Calculated properties

Within HSE06, C on N's site next to a vacancy of N in BN (F-43m) (charge +1, spin 1/2, about Cs symmetry, nucleus: B with 3 N at 1.48 to 1.49 Å, 2.92 Å from the atom with the most spin, mean of 2 alike) is found to have a nuclear quadrupole coupling constant of ¹¹B of 3.59 MHz, an EFG asymmetry parameter η of 0.07, an atomic spin population (Voronoi partitioning) of 0.183 electrons, a N_s↑ − N_s↓ in the atom's PAW sphere of 0.006 electrons and an integrated p spin density inside the atomic PAW sphere of 0.071 electrons.